Computed values

K2CaSn2S4 (space group C2/m), (010) surface, 8.1 Å film by PBEsol → VBM depth below vacuum 4.49 eV
InMnV6 (space group Pm-3, cubic), neutral vacancy on the indium sublattice (v_{In}), 32-atom supercell, referenced to the pure elements by r²SCAN → formation energy 2.95 eV
O5SrV2 (space group P2_1/m, monoclinic), neutral vacancy on the oxygen sublattice (v_{O}) (next to 3 V), cell size N_atoms = 32 by DD-r2SCANH → calculated widest DOS gap near the Fermi level E_F 2.263 eV, calculated E_gap (HOMO-LUMO) 2.263 eV, total magnetization of the cell 0.000 μ_B, largest local magnetic moment (spin contribution) 0.801 μ_B
BiGeY (space group Cmcm, orthorhombic), (001) surface plane, film thickness 6.2 Å by HSE06 (remark: doubtful) → work function 4.16 eV
Bi3Nb4SbSi4 (space group I4mm, tetragonal) by PET-OMat-S (machine-learned potential) → enthalpy of formation -0.23 eV/atom
Sr2Mg4InGe3 (space group P-4m2), neutral Mg-on-Ge antisite (4-fold site), 30-atom cell, from the pure elements by HSE06 (remark: doubtful: it includes the strain energy of another functional's geometry) → formation energy 0.48 eV
Zr3TiAs4 (space group P3m1), neutral As vacancy (site 1 of 4), 32-atom cell by r²SCAN → near-Fermi-level density of states (DOS, window half-width ≈ 0.4 eV) 0.463 states/eV per atom
MnNNi2Pt (space group P4/mmm, tetragonal), chromium-on-manganese substitution (Cr_{Mn}), substituted fraction x = 1/8 by HISS (remark: doubtful) → total magnetization of the cell 7.843 μ_B
CrPSe4 (space group P-1, triclinic) by TASK → largest local magnetic moment (spin contribution) 3.491 μ_B
F2O6P2Ti (space group P-3m1, trigonal), 2D slab, layer count 2 by HSE06+D3 → calculated bandgap 4.14 eV
PtRhScSn (space group I-4m2, tetragonal), cobalt-on-rhodium substitution (Co_{Rh}), substituted fraction x = 1/8 by PBEsol → energy of substitution 1.12 eV
AgPbSm (space group P6_3mc, hexagonal) by TM (remark: doubtful: it includes the strain energy of another functional's geometry) → enthalpy of formation -0.39 eV/atom